Compound  Method  Remark  Mo-N separation at the saddle point for the dissociating bond [Å]  N–H distance in the transition state, forming bond [Å]  Absolute value of the transition-state imaginary frequency, frozen slab [cm-1]  net Bader charge of the adsorbate at the transition state [e]  ΔE_ZPE‡ for the forward reaction [eV]
reaction Mo(N(CH3)2)4* + H* → Mo(N(CH3)2)3* + HN(CH3)2* on Mo/N-terminated β-Mo2N(001)  rev-vdW-DF2  a lower path, on which other bonds change too, may exist  3.78  1.45  1240  -0.88  -0.05